gas-phase reaction MoO2H2 → MoO2H + H; CCSD(T)//PBE0-D3(BJ) (remark: not checked against measurements); bond dissociation enthalpy at 298 K 300.6 kJ/mol
amorphous indium gallium zinc oxide with an atomic ratio of In:Ga:Zn = 2:1:3, Zn atom (bonded to 5 O; 2.94 Å from the defect) at an O vacancy (charge +2; the missing O was bonded to 2 In, 1 Ga and 1 Zn; nearest metals In at 2.4 Å, In at 2.5 Å, Zn at 2.6 Å, Ga at 2.8 Å and Zn at 2.9 Å); HSE06 on r²SCAN geometries (remark: such values missed their lab check; a learned potential made the glass); quadrupole coupling C_Q of ⁶⁷Zn 12.7 MHz
H$_2$S precursor or reactant on an unpassivated monoclinic HfO$_2$($\bar{1}$11) surface, molecular adsorbate, areal density 0.76 nm⁻²; r²SCAN+rVV10 (remark: at best metastable, as a reacted form is lower in r2SCAN+rVV10); deformation energy of the surface 0.19 eV; deformation energy of the adsorbate 0.04 eV; interaction energy of the deformed adsorbate and surface -1.13 eV; nonlocal dispersion term of the adsorption energy -0.19 eV; zero-point energy change on adsorption 0.08 eV; highest harmonic wavenumber of the adsorbate 2664 cm-1
densified form of amorphous SiO$_2$, one NO molecule; r²SCAN on r²SCAN+rVV10 geometries (remark: not checked against measurements; the glass is a bond-switching model; the search can miss sites where the gas takes an electron or reacts; in some cells a lower path may be missing); barrier to permeation (highest point of the easiest path through the glass, relative to the free gas, median over 5 cells) 1.79 eV; barrier to diffusion (highest point of the easiest path through the glass, relative to the lowest site, median over 5 cells) 1.70 eV
reaction Al(C2H5)(EtCp)* → Al(C2H5)* + (EtCp)* on Al/Ir-terminated IrAl(110); harmonic transition-state theory on RPBE//rev-vdW-DF2; log10 of the forward rate constant in s⁻¹ (200 °C) 10.1; log10 of the forward rate constant in s⁻¹ (300 °C) 10.8; log10 of the forward rate constant in s⁻¹ (400 °C) 11.2; log10 of the backward rate constant in s⁻¹ (300 °C, per site at unit coverages) 7.0
AlCl3 adsorbed on bare 4H-SiC(11-20), coverage 0.93 per nm², intact; HSE06-D3//r²SCAN+rVV10 (remark: the same calculation in r2SCAN+rVV10 missed its lab check; counts from the monomer, though the vapour can be largely dimers); adsorption energy (negative if bound) -3.96 eV
centrosymmetric orthorhombic (Pbcn) HfO$_2$ with Zr dopants on 50% of the metal sites, σ = 0, single SQS configuration, Hf$_{16}$Zr$_{16}$O$_{64}$; LDA; shortest edge of the pseudocubic cell 4.941 Å; middle edge of the pseudocubic cell 5.136 Å; longest edge of the pseudocubic cell 5.596 Å
gaseous Si(O)MeCl, name: chloro(methyl)oxosilicon; ωB97M-V without VV10//ωB97X-D3(BJ); dipole moment 4.36 D
am-InGaZnO$_4$, In atom (with a share of the trapped electrons; neighbours O at 2.19, 2.45 and 2.45 Å; nearest metal Ga at 2.81 Å; 2.55 Å from the defect) at an O vacancy holding one H (charge -1; as H on metal; the missing O was bonded to 1 Ga and 2 Zn; nearest metals Ga at 1.8 Å, Zn at 2.1 Å, In at 2.5 Å, Zn at 3.0 Å and Zn at 3.4 Å); LAK on r²SCAN geometries (remark: such values missed their lab check, which had only other elements; a learned potential made the glass; metals trap two of the electrons, and in HSE06 such forms are almost never as stable as charge +1; includes a lasting rearrangement of the glass); quadrupole coupling C_Q of ¹¹⁵In -391 MHz; field-gradient asymmetry η 0.20
Mo(110) (clean surface), MoOCl4 adsorbed on a full inhibitor layer of bis(dimethylamino)dimethylsilane (bound by SiMe2(NMe2)2 → SiC6H17N2* + ½ H2; 2.0 per nm²), surface cell area 1.54 nm²; r²SCAN+rVV10 (remark: not checked against measurements; the adsorbed precursor is ionized, so this holds only at about one per cell); molecular adsorption energy (negative if bound) -3.01 eV
bare (100) face of TiN, bis(ethylcyclopentadienyl)ruthenium adsorbed on a full inhibitor layer of dichlorodimethylsilane (bound by SiMe2Cl2 → SiC2H6Cl* + Cl*; 1.7 per nm²), less one molecule per cell,, surface cell area 1.78 nm²; transition-state theory on optB88-vdW//r²SCAN+rVV10 (remark: not checked against measurements; with estimated vibrations); Arrhenius activation energy of molecular desorption (250 °C) 1.39 eV; log10 of the rate constant of molecular desorption in s⁻¹ (150 °C) 1.7; log10 of the rate constant of molecular desorption in s⁻¹ (250 °C) 4.8; log10 of the rate constant of molecular desorption in s⁻¹ (350 °C) 7.0
Rh(C$_2$H$_4$)F$_5$* fragmentation step giving RhF$_5$* + C$_2$H$_4$* on a RhAl(110) slab with an Al/Rh mixed termination; optB88-vdW//rev-vdW-DF2 (remark: the same calculation in rev-vdW-DF2 missed its lab check; only an estimate, as no saddle converged; further bonds break past the saddle); activation barrier from the adsorbed reactant 1.08 eV